Calculated properties

| Formula | Symmetry | System | Functional | Remark | Result | expt. |
|---|---|---|---|---|---|---|
| ReFe3 | - | (0001) film, about 10 Å thick ({0001} on the underlying hexagonal axes) | r2SCAN meta-GGA | doubtful | mean density of states in a window of roughly ±0.2 eV centred on E$_{F}$ 1.165 states/eV per atom | - |
| trigonal TiTaC(11-20) surface | P3m1 | d$_{slab}$ = 9.2 Å | r2SCAN meta-GGA | - | mean density of states in a window of roughly ±0.2 eV centred on E$_{F}$ 0.693 states/eV per atom | - |
| cubic NaPb$_{3}$(111) surface | Pm-3m | d$_{slab}$ = 11.2 Å | GGA-PBEsol | doubtful | mean density of states in a window of roughly ±0.2 eV centred on E$_{F}$ 0.535 states/eV per atom | - |
| NbWS4 | Cm | sheet, 2 layers | PBE+D3(BJ) | - | mean density of states in a window of roughly ±0.2 eV centred on E$_{F}$ 0.486 states/eV per atom | - |
| orthorhombic ZrTiSi$_{4}$(010) surface | Amm2 | d$_{slab}$ = 7.2 Å | r2SCAN meta-GGA | - | mean density of states in a window of roughly ±0.2 eV centred on E$_{F}$ 0.643 states/eV per atom | - |
| Mo2Fe | Fmmm | (001) surface, 12.9 Å film | PW91 | - | mean density of states in a window of roughly ±0.2 eV centred on E$_{F}$ 0.871 states/eV per atom; spin polarization near the Fermi level 8.36 %; largest local magnetic moment (spin contribution) 2.317 μ_B | - |
| rhombohedral AgAl | R-3m | - | DFT-LDA | - | mean density of states in a window of roughly ±0.2 eV centred on E$_{F}$ 0.338 states/eV per atom; ⟨v$_{F}$⟩ 10.28 10⁵ m/s | - |
| Au | - | - | GGA-PBEsol | - | mean density of states in a window of roughly ±0.2 eV centred on E$_{F}$ 0.285 states/eV per atom; ⟨v$_{F}$⟩ 13.39 10⁵ m/s | - |
| NiCuAl | Cm | (010) surface, 5.5 Å film | GGA-PBE | - | mean density of states in a window of roughly ±0.2 eV centred on E$_{F}$ 0.532 states/eV per atom | - |
| rhombohedral Ge$_{3}$C | R3m | - | GGA-PBE | - | mean density of states in a window of roughly ±0.2 eV centred on E$_{F}$ 0.147 states/eV per atom; ⟨v$_{F}$⟩ 4.089 10⁵ m/s | - |
| PtPdGeSi | Pmn21 | - | r2SCAN+rVV10 | - | mean density of states in a window of roughly ±0.2 eV centred on E$_{F}$ 0.243 states/eV per atom | - |
| tetragonal W$_{4}$Mo$_{3}$(110) surface | I4/mmm | d$_{slab}$ = 4.4 Å | r2SCAN meta-GGA | doubtful | mean density of states in a window of roughly ±0.2 eV centred on E$_{F}$ 0.829 states/eV per atom | - |
| fluorite-type CoSi2 | Fm-3m | - | DFT-LDA | - | mean density of states in a window of roughly ±0.2 eV centred on E$_{F}$ 0.342 states/eV per atom; ⟨v$_{F}$⟩ 7.544 10⁵ m/s | - |
| tetragonal CoAg$_{2}$Cu(110) surface | P4mm | d$_{slab}$ = 5.8 Å | GGA-PBEsol | doubtful | mean density of states in a window of roughly ±0.2 eV centred on E$_{F}$ 0.917 states/eV per atom | - |
| hexagonal CuBi(11-20) surface | P6$_{3}$/mmc | d$_{slab}$ = 4.3 Å | GGA-PBEsol | - | mean density of states in a window of roughly ±0.2 eV centred on E$_{F}$ 0.319 states/eV per atom | - |
| anti-CdI2-type CTa$_{2}$(11-20) surface | - | d$_{slab}$ = 4.6 Å | r2SCAN meta-GGA | - | mean density of states in a window of roughly ±0.2 eV centred on E$_{F}$ 0.721 states/eV per atom | - |
| L12 Fe$_{3}$Pt | - | - | revPBE | - | mean density of states in a window of roughly ±0.2 eV centred on E$_{F}$ 1.095 states/eV per atom; ⟨v$_{F}$⟩ 2.902 10⁵ m/s; spin polarization near the Fermi level -66.46 %; largest local magnetic moment (spin contribution) 2.746 μ_B | ordered moment 2.7 μB (Cu3Au type, for Fe, 4.2 K, atomically ordered) |
| Ti3GaAl2 | - | (001) film, about 14 Å thick ({101} on the underlying tetragonal axes) | GGA-PBEsol | - | mean density of states in a window of roughly ±0.2 eV centred on E$_{F}$ 1.096 states/eV per atom | - |
| hcp Ru | P63/mmc | - | GGA-PBEsol | - | mean density of states in a window of roughly ±0.2 eV centred on E$_{F}$ 0.788 states/eV per atom | - |
| monoclinic Mg$_{4}$Ni$_{3}$ | C2/m | - | r2SCAN+rVV10 | - | mean density of states in a window of roughly ±0.2 eV centred on E$_{F}$ 0.603 states/eV per atom | - |
| rock-salt InN(001) surface | Fm-3m | d$_{slab}$ = 13.9 Å | MS2 | doubtful | mean density of states in a window of roughly ±0.2 eV centred on E$_{F}$ 0.036 states/eV per atom | - |
| tetragonal LaMn$_{2}$Si$_{2}$(101) surface | I4/mmm | d$_{slab}$ = 7.5 Å | GGA-PBE | - | mean density of states in a window of roughly ±0.2 eV centred on E$_{F}$ 0.833 states/eV per atom; spin polarization near the Fermi level -4.58 %; largest local magnetic moment (spin contribution) 2.728 μ_B | - |
| monoclinic NbSnS$_{4}$ | P2/m | - | r2SCAN+D3(BJ)-ATM | - | mean density of states in a window of roughly ±0.2 eV centred on E$_{F}$ 0.443 states/eV per atom | - |
| beta-tin Si | I4$_{1}$/amd | - | WC | - | mean density of states in a window of roughly ±0.2 eV centred on E$_{F}$ 0.357 states/eV per atom; ⟨v$_{F}$⟩ 12.50 10⁵ m/s | - |